{"compound": "alpha-quartz SiO₂", "space_group": "P3₂21", "system": "(0001) surface plane, 7.3-Å-thick slab", "lab value": "SiO2 (amorphous): electron affinity 0.9 eV (298 K)", "method": "GGA-PBEsol", "EA [eV]": 4.9}
{"compound": "Sc₃InAlN₅ (scandium indium aluminum nitride)", "space_group": "Cm", "system": "(010) surface plane, 8.9-Å-thick slab", "method": "r²SCAN", "EA [eV]": 2.2}
{"compound": "GaAlAsSb", "space_group": "P3m1", "system": "(112̄0) surface plane, 6.3-Å-thick slab", "method": "LDA", "EA [eV]": 4.8}
{"compound": "2H-WSSe", "space_group": "P6₃mc", "system": "two-dimensional (2D) nanosheet, 1L nanosheet", "method": "rev-vdW-DF2", "remark": "doubtful", "EA [eV]": 3.4}
{"compound": "bridgmanite (MgSiO3)", "space_group": "Pnma", "system": "(001) surface, 9.5 Å film", "method": "PBE+D3(BJ)", "EA [eV]": 3.0}
{"compound": "BePdF6", "space_group": "R-3", "system": "(11-20) surface, 4.8 Å film", "method": "GGA-PBE", "EA [eV]": 8.7}
{"compound": "BiSbSeTe2", "space_group": "C2/m", "system": "sheet, 2 layers", "method": "optB86b-vdW", "EA [eV]": 4.6}
{"compound": "GeSi₃", "space_group": "Imm2", "system": "(010) surface plane, H-capped slab of thickness 19.2 Å", "method": "r²SCAN", "EA [eV]": 3.8}
{"compound": "Bi₃Sb₃Se₄Te₅", "system": "neutral antisite selenium on the tellurium sublattice (site 5 of 5) in a sheet, 30-atom supercell", "method": "HSE06@PBE", "remark": "doubtful", "EA [eV]": 4.3}
{"compound": "In₃Al₂GaP₃As₃", "space_group": "Cm", "system": "(010) surface plane, 6.1-Å-thick slab", "method": "revPBE", "EA [eV]": 4.5}
{"compound": "GeSiO4", "space_group": "P21", "system": "(001) surface, 21.4 Å film", "method": "optB88-vdW", "EA [eV]": 5.7}
{"compound": "hexagonal LiZnSb", "space_group": "P63mc", "system": "(10-10) surface, 7.7 Å film", "method": "SCAN", "EA [eV]": 3.8}